Ni8H7 (space group Fm-3m) | r2SCAN | modulus of rigidity 77 GPa | Young's modulus E 206 GPa
KY2SbTe2 (space group P-3m1) | r2SCAN | electronic dielectric permittivity εel (r2SCAN meta-GGA) 8.35
MoRu3 (space group P-6m2) | r2SCAN | cell volume per atom 14.0 Å^3/atom
Zr4MoRuC2N2 (space group Pmma) | r2SCAN | cell volume per atom 13.1 Å^3/atom
Ag2NiAlO4 (space group P2/m), (100) surface, slab: large | the study of adsorption in BEEF-vdW (on RPBE's structures) | standard deviation of the oxygen adsorption energy over the BEEF-vdW ensemble 0.13 eV | BEEF-vdW ensemble standard deviation of the OOH adsorption energy 0.37 eV | BEEF-vdW error estimate for the adsorption energy of O relative to that of OOH 0.29 eV
SrC2 (space group P3121) | HSE06 with spin-orbit coupling where it matters, over all directions | me* 0.57 m0
RuIr2Sn7(110) slab (space group I4/mmm) | r2SCAN | WF 4.26 eV
Ca2As7I (space group P2_13) | r2SCAN | magnetization M 0.00 Bohr magnetons per atom